Simulation summary

At the DFT (PBE) level, rhombohedral ordered AlP₀.₆As₀.₄ in R3m shows a V/N of 22 Å3/atom.

At the rev-vdW-DF2 level, trigonal Zn₃H₄O₅ in P3̄m1 shows an elastic stiffness c33 of 80.27 GPa, an elastic stiffness c44 of 21.66 GPa and a Poisson's ratio (Hill) of 0.298.

At the DFT (PBE) level, cubic cesium antimonide (-1% uniaxial strain along [110]) shows a D_calc of 4.272 g cm⁻³, an average nearest-neighbour interatomic distance of 4.027 Å, a d_min(Cs–first shell) of 4.026 Å, a longest center-to-vertex distance in the Cs coordination polyhedron of 4.045 Å and a ⟨ε_⊥⟩ of 0.349 %. Experiment gives unstrained Cs3Sb (cubic, Fm-3m) a density of 4.4 g/cm³.

According to DFT (PBE), rhombohedral AlInNAs in R3m has a V/N of 18 Å3/atom.